Simulation summary

## CaF2-type CoSi2
WC results
DOS within ~0.2 eV of EF: 0.342 states/eV per atom
avg. Fermi velocity vF: 7.554 10⁵ m/s
GH: 71.94 GPa
E_Hill: 192.0 GPa
elastic tensor component C11: 259.1 GPa
elastic tensor component C12: 159.7 GPa
measured: Young's modulus 160 GPa, C11 225 GPa (single crystal, 298 K, ultrasonic), C12 138 GPa (single crystal, 298 K, ultrasonic)

## Mn4Cu3Al (Immm, No. 71), 12 GPa
DFT-r2SCAN results
DOS within ~0.2 eV of EF: 0.695 states/eV per atom